Simulation summary

| compound | symmetry | theory | proportion of κ_lat due to intermode phonon tunnelling at 300 K (Boltzmann transport, r²SCAN+U) [%] | mean relative phonon linewidth at 300 K (r2SCAN+U) [%] |
|---|---|---|---|---|
| monoclinic PtCu2Y2SrBa2O10 | C2/m | Boltzmann equation in r²SCAN+U | 10.29 | 2.0 |